First-principles data

amorphous In-Ga-Zn oxide (In:Ga:Zn = 1:2:1), Zn atom (with a share of the trapped electrons; neighbours O at 1.94, 1.97 and 2.04 Å; nearest metal In at 2.66 Å; 1.74 Å from the defect) at an O vacancy (charge 0; the missing O was bonded to 2 In, 1 Ga and 1 Zn; nearest metals Zn at 1.7 Å, In at 2.1 Å, In at 2.1 Å, Ga at 2.5 Å and In at 3.3 Å) | HSE06 ΔSCF on r2SCAN geometries (remark: not checked against measurements; a learned potential made the glass) | Zn 2p binding energy relative to the average for zinc in the defect-free film -0.54 eV
a CuInP2S6-type monolayer of CuSbP2S6, in a form with no polar shift, on its own relaxed lattice | DFT-LDA (remark: not checked against measurements) | relative energy with respect to the polar structure 178.98 meV per 10-atom cell
amorphous SiO₂ bearing 4.1 OH groups per square nanometer, C atom (in C2H5OSb; bonded to 3 H and C) of the adsorbed product of the step O-H* + O-Sb(OEt)2* → (O)2Sb(OEt)* + EtOH (earlier: Sb(OEt)3 binds at O-H and loses OEt as EtOH), coverage 0.69 per nm² | HSE06 ΔSCF on r2SCAN+rVV10 geometries (remark: not checked against measurements; one small patch, and a learned potential made the glass; the surface is metastable, as it has a lower form; the product may have lower forms; less sure, as electrons probably drifted into a level that the hole pulls down) | core-level C 1s binding-energy shift (relative to C bonded to 3 H and C in gaseous Sb(OEt)3) -0.20 eV
hydroxylated m-HfO₂(001) slab with 7.6 bridge-bonded OH per nm² of surface, C atom (bonded to 3 H and C; one of 2 alike) of intact adsorbed iPrOH, coverage 0.95 per nm² | PBEsol ΔSCF on r2SCAN+rVV10 geometries (remark: its lab check passed, but had no case like this) | BE(C 1s) relative to E_vac of the surface prior to adsorption (single-line experimental calibration) 290.44 eV
interstitial H in amorphous Ga-Zn oxide (Ga:Zn = 2:1), 168-atom sample no. 7 | hybrid DFT (HSE06) (remark: a learned potential made the glass; the activation energy is too high, to judge by measurements) | percolation barrier for migration, referenced to the deepest site, charge +1 1.05 eV
alpha-Ga₂O₃ (R3̄c), substitutional nickel impurity at the gallium site (Ni(Ga)), charge -1, 2 unpaired electrons, no free-carrier scattering, averaged over directions | PBEsol (partly with r2SCAN force constants) + T-matrix and Boltzmann transport (remark: the same calculation in r2SCAN missed its lab check on dopants that give free carriers; the defect's scattering is probably a little low; leaves out scattering by the defect's spin or reorientation) | lattice thermal conductivity at 300 K for a defect concentration of 1 × 10¹⁷ cm⁻³ 15.3 W m-1 K-1 | lattice thermal conductivity (LTC) with 1 × 10^18 defects/cm^3 at T = 300 K 15.2 W m-1 K-1 | phononic thermal conductivity at 300 K with 1 × 10¹⁹ defects per cubic centimetre 15.2 W m-1 K-1 | lattice heat conductivity for 1 × 10²⁰ defects per cubic centimetre at 300 K 15.0 W m-1 K-1 | lattice thermal conductivity κL (300 K, 1e21 defects/cm³) 13.1 W m-1 K-1
Si₂N₂O (Cmc2₁), substitutional manganese impurity at the silicon site (Mn(Si)), charge -1, spin 2, about C1 symmetry, nucleus: O with 1 Si at 1.60 Å and 1 Mn at 1.81 Å, 1.81 Å from the atom with the most spin | hybrid DFT (HSE06) | ¹⁷O isotropic hyperfine coupling constant -1.82 MHz | anisotropic ¹⁷O hyperfine coupling constant b (A∥ = a + 2b) 2.60 MHz | electric quadrupole interaction constant eQV_zz/h of O-17 -3.51 MHz | electric field gradient asymmetry parameter 0.32 | spin density integrated over the atom's Voronoi cell 0.077 electrons | spin-up minus spin-down s occupation in the atom's PAW sphere 0.001 electrons
F-43m GaAs host with manganese incorporated at 3.12% of the gallium lattice positions (6.9×10²⁰ cm⁻³), periodic array of neutral dopants, at the undoped r2SCAN lattice, site symmetry -43m, no spin-orbit coupling | DFT (r2SCAN) (remark: not checked against measurements) | net magnetic moment per dopant 4.01 μ_B | local spin moment m_Mn 4.06 μ_B | magnetization on the sites adjacent to Mn -0.18 μ_B
Ti₂N (P4₂/mnm), substitutional indium impurity at the nitrogen site (In(N)) | PBEsol on r2SCAN geometries (remark: not checked against measurements) | heat of solution of indium (references: bulk In, N₂) 10.35 eV
bare Rh(111), band of the symmetric Rh-O stretch of O bonded to three Rh (one mode per cell) at the reacting site after the step OMe* → O* + CH3* (earlier: OMe is adsorbed alone), 1.0 nm² cell | DFT (PBEsol) (remark: the product may have lower forms) | ⟨d⟩ of the stretching bonds 1.983 Å
Zr₃Al (Pm3̄m), pair made of a carbon interstitial defect and the aluminum vacancy (Cᵢ–V(Al)) | PBEsol + defect scattering theory (remark: not checked against measurements; probably only metastable against splitting into two defects) | specific residual resistivity (dilute limit) 16.7 μΩ cm per at.%
amorphous InGaZnO₄ slab bearing 6.9 OH per square nanometer of surface, band of the Ga-O stretch of O bonded to Ga and Mo (mixed with the Mo-O stretch of O bonded to Ga and Mo; one mode per cell) at the reacting site before the step O-H* + O-MoO2Cl* → (O)2MoO2* + HCl (earlier: MoO2Cl2 binds at O-H and loses Cl as HCl), 1.2 nm² cell | DFT (PBEsol) (remark: one small patch, and a learned potential made the glass) | ⟨d⟩ of the stretching bonds 1.835 Å